Computed values

Crystal & Symmetry & Functional & Bulk modulus B$_{0}$ [GPa] & measured \\
\hline
cubic AuYBa$_{2}$O$_{6}$ & Fm$\bar{3}$m, cubic & PET-MAD-S 1.6+D3(BJ) (machine-learned potential) & 135 & - \\
tetragonal Be$_{4}$RbAs$_{3}$ & P4/mmm, tetragonal & GGA-PBEsol & 48 & - \\
CsMgBeCl5 & P1 & GGA-PBEsol & 8 & - \\
trigonal VNb$_{3}$P$_{4}$ & P3m1, trigonal & GGA-PBEsol & 186 & - \\
W2PtPd3 & Pmm2 & PET-OMAD-S (machine-learned potential) & 264 & - \\
orthorhombic ordered Cd$_{0.5}$Hg$_{0.5}$S$_{0.5}$Te$_{0.5}$ & Pmm2, orthorhombic & PET-OMAD-S (machine-learned potential) & 48 & - \\
trigonal BiSrCsBr$_{6}$ & P312, trigonal & PET-OMat-S+D3(BJ) (machine-learned potential) & 10 & - \\
orthorhombic NiZr$_{2}$Si$_{2}$ & Immm, orthorhombic & MACE-MPA-0 (machine-learned potential) & 150 & - \\
trigonal AlLaGe$_{2}$ & P$\bar{3}$m1, trigonal & GGA-PBEsol & 73 & - \\
trigonal B$_{6}$SbP$_{5}$ & P31m, trigonal & GGA-PBEsol & 157 & - \\
rhombohedral ordered AlP$_{0.4}$As$_{0.2}$Sb$_{0.4}$ & R3m, rhombohedral & PET-MAD-S 1.6 (machine-learned potential) & 64 & - \\
Cs2AuCl & R-3m & GGA-PBEsol & 12 & - \\
orthorhombic Al$_{2}$S$_{2}$Se & Immm, orthorhombic & rev-vdW-DF2 & 66 & - \\
tetragonal TlNi$_{6}$Ta & P4/mmm, tetragonal & GGA-PBEsol & 202 & - \\
tetragonal Cu$_{2}$LiSbS$_{4}$ & I$\bar{4}$2m, tetragonal & SevenNet-0 (machine-learned potential) & 49 & - \\
wurtzite GaN & P63mc & r²SCAN & 194 & bulk modulus = 188 GPa (hexagonal) \\